First-principles data

Crystal	Case	Method	Remark	Adsorption free energy in the harmonic approximation at 200 °C and 10 Pa [eV]	Adsorption free energy in the harmonic approximation at 300 °C and 10 Pa [eV]	Adsorption free energy in the harmonic approximation at 400 °C and 10 Pa [eV]
MoI₃ adsorbed on Si-terminated t-MoSi₂(112)	-	optB88-vdW//rev-vdW-DF2	the same calculation in rev-vdW-DF2 missed its lab check on binding energies	-3.88	-3.58	-3.28
Al(CH₃)₂F/Mo(321) adsorption system	-	RPBE//rev-vdW-DF2	the same calculation in rev-vdW-DF2 missed its lab check on binding energies	0.12	0.41	0.70
Ru(chd)(CO)3 adsorbed on Ru(10-11)	chd: 1,3-cyclohexadiene	rev-vdW-DF2	this method missed its lab check on binding energies; some starts fell apart, so it may be short-lived	-3.04	-2.71	-2.39